Calculations on iridium diffusing by the vacancy mechanism in HfC (hafnium(IV) carbide) (space group Fm-3m) (replacing carbon, with a carbon-site vacancy as its partner) with PBEsol on r²SCAN geometries (remark: the same calculation in r2SCAN missed its lab check) yield an activation energy of diffusion at a fixed vacancy concentration of 2.81 eV.

Calculations on Ir migration by the vacancy mechanism in TiN (space group Fm-3m) (on N's site, paired with a vacancy of N) with RPBE on r²SCAN geometries (remark: the same calculation in r2SCAN missed its lab check) yield an activation energy of diffusion at a fixed vacancy concentration of 2.75 eV.

With DFT (r2SCAN), we obtain for calcium diffusing by the vacancy mechanism in RuSi (ruthenium monosilicide) (space group Pm-3m) (replacing ruthenium, with a ruthenium-site vacancy as its partner) (remark: this method missed its lab check; may not be converged with the cell's size; an upper bound) an activation energy of diffusion at a fixed vacancy concentration of 2.92 eV.

With PBEsol on r²SCAN geometries, we obtain for zirconium diffusing by the vacancy mechanism in ScAl (space group Pm-3m) (replacing scandium, with a scandium-site vacancy as its partner) (remark: the same calculation in r2SCAN missed its lab check; the whole cell distorts, so it may depend on the cell's size) an activation energy of diffusion at a fixed vacancy concentration of 1.64 eV.

With DFT (r2SCAN), we obtain for niobium diffusing by the vacancy mechanism in ZrSi2 (zirconium disilicide) (space group Cmcm) (on Zr's site, paired with a Zr vacancy, axes c < a < b) (remark: this method missed its lab check) an activation energy of diffusion at a fixed vacancy concentration of 5.08 eV.

Calculations on Sn migration by the vacancy mechanism in HfN (space group Fm-3m) (on Hf's site, paired with a vacancy of Hf) with optB86b-vdW on r²SCAN geometries (remark: the same calculation in r2SCAN missed its lab check) yield an activation energy of diffusion at a fixed vacancy concentration of 3.79 eV.

Calculations on Os migration by the vacancy mechanism in RhAl (space group Pm-3m) (on Rh's site, paired with a vacancy of Rh) with PBEsol on r²SCAN geometries (remark: the same calculation in r2SCAN missed its lab check) yield an activation energy of diffusion at a fixed vacancy concentration of 4.66 eV.

With PBEsol on r²SCAN geometries, we obtain for bismuth diffusing by the vacancy mechanism in NbC (columbium carbide) (space group Fm-3m) (replacing niobium, with a niobium-site vacancy as its partner) (remark: the same calculation in r2SCAN missed its lab check; the ideal crystal is unstable in this method; an upper bound) an activation energy of diffusion at a fixed vacancy concentration of 3.29 eV.

With RPBE on r²SCAN geometries, we obtain for cadmium diffusing by the vacancy mechanism in Pd2Si (dipalladium silicide) (space group P-62m) (replacing palladium, with a palladium-site vacancy as its partner) (remark: the same calculation in r2SCAN missed its lab check) an activation energy of diffusion at a fixed vacancy concentration of 1.01 eV.

Calculations on palladium diffusing by the vacancy mechanism in RuTi (space group Pm-3m) (replacing titanium, with a titanium-site vacancy as its partner) with DFT (r2SCAN) (remark: this method missed its lab check; may not be converged with the cell's size; an upper bound) yield an activation energy of diffusion at a fixed vacancy concentration of 2.83 eV.

Calculations on nickel diffusing by the vacancy mechanism in OsAl (space group Pm-3m) (replacing aluminum, with an aluminum-site vacancy as its partner) with DFT (r2SCAN) (remark: this method missed its lab check; an upper bound) yield an activation energy of diffusion at a fixed vacancy concentration of 3.93 eV.

Calculations on Cu migration by the vacancy mechanism in Ni2Al3 (space group P-3m1) (on Ni's site, paired with a vacancy of Ni) with PBEsol on r²SCAN geometries (remark: the same calculation in r2SCAN missed its lab check) yield an activation energy of diffusion at a fixed vacancy concentration of 2.73 eV.

Calculations on yttrium diffusing by the vacancy mechanism in TiB2 (titanium diboride) (space group P6/mmm) (replacing titanium, with a titanium-site vacancy as its partner) with DFT (r2SCAN) (remark: this method missed its lab check; may not be converged with the cell's size) yield an activation energy of diffusion at a fixed vacancy concentration of 5.95 eV.

With optB86b-vdW on r²SCAN geometries, we obtain for cadmium diffusing by the vacancy mechanism in ZrC (zirconium(IV) carbide) (space group Fm-3m) (replacing zirconium, with a zirconium-site vacancy as its partner) (remark: the same calculation in r2SCAN missed its lab check; an upper bound; a lower path may be missing) an activation energy of diffusion at a fixed vacancy concentration of 1.85 eV.

Calculations on tungsten diffusing by the vacancy mechanism in NbSi2 (niobium disilicide) (space group P6222) (replacing niobium, with a niobium-site vacancy as its partner) with DFT (r2SCAN) (remark: this method missed its lab check) yield an activation energy of diffusion at a fixed vacancy concentration of 5.26 eV.

Calculations on germanium diffusing by the vacancy mechanism in ZrB2 (zirconium boride) (space group P6/mmm) (replacing zirconium, with a zirconium-site vacancy as its partner) with optB86b-vdW on r²SCAN geometries (remark: the same calculation in r2SCAN missed its lab check; may not be converged with the cell's size) yield an activation energy of diffusion at a fixed vacancy concentration of 3.83 eV.